RPBE//rev-vdW-DF2 run on CoH(PF₃)₄* + H* → Co(PF₃)₄* + H₂* on CoAl(110) (Al/Co termination) (remark: only an estimate, as no saddle converged) finished: activation barrier from the separately adsorbed reactants = 1.08 eV
r2SCAN+rVV10//rev-vdW-DF2 run on CH₃C(CH)O* + O* → CH₃C(C)O* + OH* step on the (321) surface of Mo (remark: the same calculation in rev-vdW-DF2 missed its lab check) finished: activation barrier from the separately adsorbed reactants = 1.26 eV
optB88-vdW//rev-vdW-DF2 run on H₂_ads + Cl_ads -> HCl_ads + H_ads on Al₃Ti(110) (Al-terminated) (remark: the same calculation in rev-vdW-DF2 missed its lab check; DFT didn't follow the whole path) finished: activation barrier from the separately adsorbed reactants = 1.38 eV
r2SCAN+rVV10//rev-vdW-DF2 run on Langmuir–Hinshelwood step AlBr(a) + H(a) → Al(a) + HBr(a) on the Al-terminated (110) face of Al₃Ta (remark: the same calculation in rev-vdW-DF2 missed its lab check; the surface itself rearranges; only an estimate, as no saddle converged) finished: activation barrier from the separately adsorbed reactants = 1.14 eV
optB88-vdW//rev-vdW-DF2 run on the reaction CCHCHC(CH)CHC* + O* → CCHCHC(C)CHC* + OH* on Ru(0001) (remark: the same calculation in rev-vdW-DF2 missed its lab check) finished: activation barrier from the separately adsorbed reactants = 1.60 eV
r2SCAN+rVV10//rev-vdW-DF2 run on CH₂CHCO* + O* → CHCHCO* + OH* step on the (0001) surface of Co (remark: the same calculation in rev-vdW-DF2 missed its lab check) finished: activation barrier from the separately adsorbed reactants = 1.02 eV
rev-vdW-DF2 run on the reaction Zn(C2H5)2* + IrCl(CO)3* → Zn(C2H5)2Cl* + Ir(CO)3* on Ir(111) (remark: this method missed its lab check; a reactant or product has no intact minimum; further bonds break past the saddle; the top lies below the separated reactants or products) finished: activation barrier from the separately adsorbed reactants = -0.01 eV
rev-vdW-DF2 run on CHCHCHCHCHCHO* + O* → CHCHCHCHCHCO* + OH* step on the (111) surface of Rh (remark: this method missed its lab check) finished: activation barrier from the separately adsorbed reactants = 1.46 eV
optB88-vdW//rev-vdW-DF2 run on the reaction Al(C2H5)3I* + ScI2* → Al(C2H5)2I* + Sc(C2H5)I2* on Al/Sc-terminated Al3Sc(111) (remark: the same calculation in rev-vdW-DF2 missed its lab check; the saddle is only one stage's, and another may be higher; DFT didn't follow the whole path) finished: activation barrier from the separately adsorbed reactants = 0.38 eV
r2SCAN+rVV10//rev-vdW-DF2 run on the reaction AlCl* + H* → Al* + HCl* on Al-terminated γ-TiAl(110) (remark: the same calculation in rev-vdW-DF2 missed its lab check; the slab's lower magnetic state isn't used) finished: activation barrier from the separately adsorbed reactants = 2.88 eV
r2SCAN+rVV10//rev-vdW-DF2 run on the reaction NH3* + O* → NH2* + OH* on Al/Ir-terminated IrAl(110) (remark: the same calculation in rev-vdW-DF2 missed its lab check; the saddle has no imaginary mode on a rigid slab) finished: activation barrier from the separately adsorbed reactants = 0.96 eV
optB88-vdW//rev-vdW-DF2 run on step AlI₂(ad) + [Ni(tmeda)Cl₂](ad) → AlClI₂(ad) + [Ni(tmeda)Cl](ad) at the Al/Ni-terminated (110) face of NiAl, tmeda: tetramethylethylenediamine (remark: the same calculation in rev-vdW-DF2 missed its lab check; further bonds break past the saddle; the top lies below the separated reactants or products) finished: activation barrier from the separately adsorbed reactants = -0.03 eV
optB88-vdW//rev-vdW-DF2 run on reaction Ni(EtCp)* + H* → Ni* + EtCpH* on Si-terminated NiSi2(111), EtCpH: 1-ethylcyclopentadiene (remark: the same calculation in rev-vdW-DF2 missed its lab check; the path may rise further; only an estimate, as no saddle converged) finished: activation barrier from the separately adsorbed reactants = 1.35 eV
rev-vdW-DF2 run on reaction HCl* + O* → OH* + Cl* on Ni/Si-terminated NiSi(111) precovered with 10.4 O per nm², surface cell area 1.16 nm² (remark: this method missed its lab check on clean surfaces' barriers; the surface itself rearranges; the layer rearranges into a lower form than its reference; the layer has a lower arrangement that the search missed; the layer rearranges into a higher form than its reference, and a lower one may exist; the search may have missed a lower arrangement of the layer; may include a further rebuilding of the surface; the top lies below the separated reactants or products) finished: activation barrier from the separately adsorbed reactants = -0.08 eV
r2SCAN+rVV10//rev-vdW-DF2 run on the reaction SiI* + H* → HI* + Si* on Si-terminated Mo3Si(110) (remark: the same calculation in rev-vdW-DF2 missed its lab check; the path may rise further; only an estimate, as no saddle converged) finished: activation barrier from the separately adsorbed reactants = 1.65 eV
rev-vdW-DF2 run on conversion of surface-bound cyclo[C(CHCH)CHCHCHCH] to cyclo[C(CHC)CHCHCHCH] by O adatoms, with OH* as co-product, on Ni(111) (remark: this method missed its lab check) finished: activation barrier from the separately adsorbed reactants = 1.28 eV
optB88-vdW//rev-vdW-DF2 run on the reaction CH3N(CH3)CHC(CH2)O* + O* → CH3N(CH2)CHC(CH2)O* + OH* on Cu(111) (remark: the same calculation in rev-vdW-DF2 missed its lab check) finished: activation barrier from the separately adsorbed reactants = 0.53 eV
rev-vdW-DF2 run on reaction Ti(N(CH3)2)(NH2)(Cp)* + H* → Ti(NH2)(Cp)* + HN(CH3)2* on N/Ti-terminated TiN(100) (remark: this method missed its lab check; the saddle is only one stage's, and another may be higher; DFT didn't follow the whole path) finished: activation barrier from the separately adsorbed reactants = 1.40 eV